Task: estimate the r²SCAN result for ordered W0.75Mo0.25O3 (space group I4mm) (biaxially strained by -2% in the (110) plane).
Answer: computed smallest direct gap 0.681 eV

Task: estimate the vdW-DF-cx result for Ni5Y2Si2 (space group P4/mmm).
Answer: density of states within about 0.2 eV of the Fermi level 0.523 states/eV per atom

Q: What does GGA-PBEsol give for IrRu2Ti3 (space group I4/mmm) (biaxially strained by +1.2% in the (001) plane)?
A: The density of states within about 0.4 eV of the Fermi level is 0.899 states/eV per atom, the energy relative to the unstrained cell is 4.293 meV/atom and the mean in-plane stress, positive in tension is 4.314 GPa.

Task: estimate the PET-OMat-S (machine-learned potential) result for TlK2CsCl4 (space group P2/m).
Answer: volume 36 Å³ per atom

Task: estimate the PET-OMat-S (machine-learned potential) result for Mg2HgS3 (space group P3m1) (remark: without LO-TO splitting).
Answer: top optical phonon 357 cm⁻¹

Q: What does GGA-PBEsol give for ordered InP0.4As0.6 (space group I-4m2) (biaxially strained by +0.8% in the (110) plane)?
A: The volume is 27 Å³ per atom.

Task: estimate the r²SCAN result for Ga2ZnAg2S5 (space group Cm) (biaxially strained by -1% in the (001) plane).
Answer: lattice constant a 19.88 Å, lattice constant b 3.736 Å, lattice constant c 5.871 Å, density 4.619 g/cm³, mean distance to the nearest neighbour 2.317 Å and shortest distance from Ag to its first shell of neighbours 2.503 Å

Q: What does vdW-DF-cx give for SnIn2 (space group Fm-3m) (in the In2Ge lattice)?
A: The mean Fermi velocity is 9.596 10⁵ m/s.

Task: estimate the r²SCAN result for GaKGeO4 (space group I-4).
Answer: lowest optical phonon at the zone centre (negative if imaginary) 119.2 cm⁻¹

Q: What does r2SCAN+D3(BJ) give for C8H7Cl4N2O2 (space group P21/m)?
A: The shortest distance from H to its first shell of neighbours is 1.016 Å and the longest distance from H to its first shell of neighbours is 1.091 Å.

Q: What does r²SCAN give for ordered LaPd2Ga0.5Al1.5 (space group P-4m2)?
A: The density of states within about 0.2 eV of the Fermi level is 0.636 states/eV per atom.

Q: What does PBEsol+SOC give for rock-salt yttrium monosulphide?
A: The density of states within about 0.2 eV of the Fermi level is 0.434 states/eV per atom and the mean Fermi velocity is 9.133 10⁵ m/s.